First-principles data

When the Mo_Al + O_i defect complex in intermetallic CuAl2 (space group I4/mcm, no. 140) (modelled in a 96-site supercell of the θ phase) is calculated with DFT (r2SCAN) (remark: not checked against measurements; the interaction reaches far, so further shells and periodic images may matter; only an order of magnitude, with no vibrational entropy), the log10 of the equilibrium pairing constant (the pairs' concentration over the product of the lone atoms', all per host atom, in dilute solution at 100 °C) is 4.3 and the log10 of the equilibrium pairing constant (the pairs' concentration over the product of the lone atoms', all per host atom, in dilute solution at 400 °C) is 2.7.

We ran PBEsol on rescaled r2SCAN geometries on the Ag-N pair (Ag on Cu's site and interstitial N) in Cu (space group Fm-3m) (108-site supercell) (remark: not checked against measurements; only an order of magnitude, with no vibrational entropy) and found that its log10 of the equilibrium pairing constant (the pairs' concentration over the product of the lone atoms', all per host atom, in dilute solution at 100 °C) is 2.2 and its log10 of the equilibrium pairing constant (the pairs' concentration over the product of the lone atoms', all per host atom, in dilute solution at 400 °C) is 1.8.

We ran PBEsol on rescaled r2SCAN geometries on Si on one Al site paired with F displaced from the center of a second, vacant Al site in Al (space group Fm-3m, no. 225) (108 atoms in the defect-free supercell) (remark: not checked against measurements; takes r2SCAN's k-mesh correction, which is too large for this functional; may include binding to the vacancy beside F; only an order of magnitude, with no vibrational entropy) and found that its log10 of the equilibrium pairing constant (the pairs' concentration over the product of the lone atoms', all per host atom, in dilute solution at 100 °C) is 1.9 and its log10 of the equilibrium pairing constant (the pairs' concentration over the product of the lone atoms', all per host atom, in dilute solution at 400 °C) is 1.5.

When the H-N pair (interstitial H and interstitial N) in Mo (space group Im-3m) (108-site supercell) is calculated with PBEsol on rescaled r2SCAN geometries (remark: not checked against measurements; the interaction reaches far, so further shells and periodic images may matter; only an order of magnitude, with no vibrational entropy), the log10 of the equilibrium pairing constant (the pairs' concentration over the product of the lone atoms', all per host atom, in dilute solution at 100 °C) is 1.8 and the log10 of the equilibrium pairing constant (the pairs' concentration over the product of the lone atoms', all per host atom, in dilute solution at 400 °C) is 1.3.